According to r²SCAN+rVV10, a bilayer of α-In2Se3-type Ga2Se3 (fourfold side down) on α-In2Se3-type Ga2Se3 (fourfold side up) midway between AcBbA BaAcB and AcBbA CbBaC stacking (sites lettered from the bottom, anions in capitals) (remark: not checked against measurements) has an energy relative to AcBbA BaAcB stacking of 14.56 meV per unit cell and an interlayer spacing between the facing atomic planes of 3.425 Å.
At the DFT-LDA level, a bilayer of α-In2Se3 (fourfold side down) on α-In2Se3 (fourfold side up) in AcBbA AcCbA stacking (sites lettered from the bottom, anions in capitals) (remark: not checked against measurements) shows an energy relative to AcBbA BaAcB stacking of 80.07 meV per unit cell and an interlayer spacing between the facing atomic planes of 3.751 Å.
At the DFT-LDA level, a bilayer of α-In2Se3-type In2S3 (fourfold side down) on α-In2Se3-type In2S3 (fourfold side up) in AcBbA CbBaC stacking (sites lettered from the bottom, anions in capitals) (remark: not checked against measurements; a layer's own planes slip at some shifts, so it may keep its form only by symmetry) shows an energy relative to AcBbA BaAcB stacking of -0.88 meV per unit cell, an interlayer spacing between the facing atomic planes of 2.775 Å, an interlayer shear mode of rigid layers of 16.6 cm-1 and an interlayer breathing mode of rigid layers of 24.5 cm-1.
At the rev-vdW-DF2 level, a bilayer of α-In2Se3-type Ga2S3 (fourfold side down) on α-In2Se3-type Ga2S3 (fourfold side up) in AcBbA CbBaC stacking (sites lettered from the bottom, anions in capitals) (remark: not checked against measurements; sensitive to the choice of valence shells) shows an energy relative to AcBbA BaAcB stacking of -2.53 meV per unit cell and an interlayer spacing between the facing atomic planes of 3.112 Å.